Simulation summary

Compound, System, Functional, Remark, Result
zinc blende GaP, "O at an interstitial site (O_i), neutral", PBEsol (partly with r2SCAN force constants) + T-matrix, "not checked against measurements; rough, as an atom is too loosely held to be harmonic", "lowest frequency of resonant phonon scattering, identified from phase shifts, sharp or broad 0.63 THz"
"bare θ-TaN(0001), ending in Ta", "etch step CF4(g) → CF3 (on 3 Ta) + F (on 3 Ta) (CF4 breaking its C-F bond), 0.89 nm² cell", transition-state theory on rev-vdW-DF2//r2SCAN+rVV10, "not checked against measurements; a structure isn't fully relaxed; its electronic state is in doubt; the surface is metastable, as it has a lower form", "log10(rate/s⁻¹) per free site, from the gas at 1 Torr and 25 °C -12.1; log10(rate/s⁻¹) per free site, from the gas at 1 Torr and 250 °C -5.5; log10(rate/s⁻¹) per free site, from the gas at 1 Torr and 600 °C -1.7; log10 of the rate constant (s⁻¹) from the adsorbed state at 25 °C -3.8"
In-Ga-O in the amorphous phase (In:Ga at. ratio 3:1), "O atom (bonded to 3 In and 1 Ga at 1.94 to 2.26 Å), defect-free, quenched sample 8", LAK on r2SCAN geometries, such values missed their lab check; a learned potential made the glass, electric quadrupole coupling constant C_Q of the O-17 nucleus 1.81 MHz
β-Si3N4(0001) terminated with 6.0 NH2 and 6.0 NH groups per nm², "reaction N-H* + SiMe2Cl2 → N-SiMe2Cl* + HCl (first ligand exchange), 1.50 nm² cell", HSE06-D3(BJ)//r2SCAN+rVV10 with a CCSD(T) cluster correction, not checked against measurements, adsorption energy E_ads of the reactant (negative = exothermic) -0.50 eV